[r²SCAN] Sr2Mg5As3N2 (I4/mmm): mean atoms-in-molecules (AIM) charge on Sr = 1.38 e, mean atoms-in-molecules (AIM) charge on Mg = 1.66 e, mean atoms-in-molecules (AIM) charge on As = -2.10 e, mean atoms-in-molecules (AIM) charge on N = -2.38 e
[r²SCAN] Mo3PdN (Pm-3m): mean atoms-in-molecules (AIM) charge on Mo = 0.84 e, mean atoms-in-molecules (AIM) charge on Pd = -0.85 e, mean atoms-in-molecules (AIM) charge on N = -1.66 e
[r²SCAN] Sr4ZnIn (P4/mmm): mean atoms-in-molecules (AIM) charge on Sr = 1.01 e, mean atoms-in-molecules (AIM) charge on Zn = -2.11 e, mean atoms-in-molecules (AIM) charge on In = -1.95 e
[r2SCAN+rVV10] Hg2SeIBr (C2/m): mean atoms-in-molecules (AIM) charge on Hg = 0.49 e, mean atoms-in-molecules (AIM) charge on Se = -0.24 e, mean atoms-in-molecules (AIM) charge on I = -0.35 e, mean atoms-in-molecules (AIM) charge on Br = -0.40 e
[r²SCAN] PbGa2S4 (Fddd): mean atoms-in-molecules (AIM) charge on Pb = 1.20 e, mean atoms-in-molecules (AIM) charge on Ga = 1.32 e, mean atoms-in-molecules (AIM) charge on S = -0.96 e
[r²SCAN] PtCuAu2 (P4mm): mean atoms-in-molecules (AIM) charge on Pt = -0.27 e, mean atoms-in-molecules (AIM) charge on Cu = 0.40 e, mean atoms-in-molecules (AIM) charge on Au = -0.07 e
[r²SCAN] Y2In5Ga (Pbam): mean atoms-in-molecules (AIM) charge on Y = 1.47 e, mean atoms-in-molecules (AIM) charge on In = -0.46 e, mean atoms-in-molecules (AIM) charge on Ga = -0.65 e
[r2SCAN+rVV10] AgInSe2 (P3m1): mean atoms-in-molecules (AIM) charge on Ag = 0.31 e, mean atoms-in-molecules (AIM) charge on In = 1.09 e, mean atoms-in-molecules (AIM) charge on Se = -0.70 e
[r²SCAN] Ti6Fe5Ni (Cmmm): mean atoms-in-molecules (AIM) charge on Ti = 1.26 e, mean atoms-in-molecules (AIM) charge on Fe = -1.25 e, mean atoms-in-molecules (AIM) charge on Ni = -1.32 e
[r²SCAN] yavapaiite-type BaGe(PO4)2: mean atoms-in-molecules (AIM) charge on Ba = 1.72 e, mean atoms-in-molecules (AIM) charge on Ge = 2.70 e, mean atoms-in-molecules (AIM) charge on P = 3.89 e, mean atoms-in-molecules (AIM) charge on O = -1.53 e
[r²SCAN] WFe22B6 (F-43m): mean atoms-in-molecules (AIM) charge on W = 0.49 e, mean atoms-in-molecules (AIM) charge on Fe = 0.22 e, mean atoms-in-molecules (AIM) charge on B = -0.89 e
[r²SCAN] RaSrCaMoO6 (F-43m): mean atoms-in-molecules (AIM) charge on Ra = 1.63 e, mean atoms-in-molecules (AIM) charge on Sr = 1.67 e, mean atoms-in-molecules (AIM) charge on Ca = 1.56 e, mean atoms-in-molecules (AIM) charge on Mo = 2.89 e, mean atoms-in-molecules (AIM) charge on O = -1.29 e
[r²SCAN] yttrium sulfate (R-3c): mean atoms-in-molecules (AIM) charge on Y = 2.41 e, mean atoms-in-molecules (AIM) charge on S = 4.17 e, mean atoms-in-molecules (AIM) charge on O = -1.44 e
[r2SCAN+rVV10] Rb3La2YTe6 (C2/m): mean atoms-in-molecules (AIM) charge on Rb = 0.78 e, mean atoms-in-molecules (AIM) charge on La = 1.76 e, mean atoms-in-molecules (AIM) charge on Y = 1.89 e, mean atoms-in-molecules (AIM) charge on Te = -1.29 e
[r²SCAN] ScNi2Zn2 (C2/m): mean atoms-in-molecules (AIM) charge on Sc = 1.53 e, mean atoms-in-molecules (AIM) charge on Ni = -0.61 e, mean atoms-in-molecules (AIM) charge on Zn = -0.15 e
[r²SCAN] ScMnSi (P-62m): mean atoms-in-molecules (AIM) charge on Sc = 1.52 e, mean atoms-in-molecules (AIM) charge on Mn = 0.12 e, mean atoms-in-molecules (AIM) charge on Si = -1.64 e
[r2SCAN+rVV10] rock salt holmium bismuthide: mean atoms-in-molecules (AIM) charge on Ho = 1.62 e, mean atoms-in-molecules (AIM) charge on Bi = -1.62 e
[r2SCAN+rVV10] C28H18Br4CuF2N2O2 (C2): mean atoms-in-molecules (AIM) charge on N = -1.26 e, mean atoms-in-molecules (AIM) charge on H = 0.07 e, mean atoms-in-molecules (AIM) charge on Cu = 1.14 e, mean atoms-in-molecules (AIM) charge on C = 0.15 e, mean atoms-in-molecules (AIM) charge on O = -1.20 e, mean atoms-in-molecules (AIM) charge on Br = -0.07 e
[r²SCAN] Ba2AgAu4Ge3 (P-4m2): mean atoms-in-molecules (AIM) charge on Ba = 1.34 e, mean atoms-in-molecules (AIM) charge on Ag = -0.02 e, mean atoms-in-molecules (AIM) charge on Au = -0.73 e, mean atoms-in-molecules (AIM) charge on Ge = 0.09 e
[r²SCAN] Mg6In5Bi (Immm): mean atoms-in-molecules (AIM) charge on Mg = 1.41 e, mean atoms-in-molecules (AIM) charge on In = -1.37 e, mean atoms-in-molecules (AIM) charge on Bi = -1.63 e
[r²SCAN] calcium pyrotantalate (C2/m): mean atoms-in-molecules (AIM) charge on Ca = 1.63 e, mean atoms-in-molecules (AIM) charge on Ta = 2.91 e, mean atoms-in-molecules (AIM) charge on O = -1.30 e
[r²SCAN] TlCoPuS3 (P2_1/m): mean atoms-in-molecules (AIM) charge on Tl = 0.66 e, mean atoms-in-molecules (AIM) charge on Co = 0.70 e, mean atoms-in-molecules (AIM) charge on Pu = 1.85 e, mean atoms-in-molecules (AIM) charge on S = -1.07 e
[r2SCAN+U] YbTi(PO4)2 (C2/m): mean atoms-in-molecules (AIM) charge on Yb = 2.10 e, mean atoms-in-molecules (AIM) charge on Ti = 2.29 e, mean atoms-in-molecules (AIM) charge on P = 3.89 e, mean atoms-in-molecules (AIM) charge on O = -1.52 e
[r²SCAN] La2Co3RuAs4 (P-4m2): mean atoms-in-molecules (AIM) charge on La = 1.53 e, mean atoms-in-molecules (AIM) charge on Co = -0.09 e, mean atoms-in-molecules (AIM) charge on Ru = -0.37 e, mean atoms-in-molecules (AIM) charge on As = -0.61 e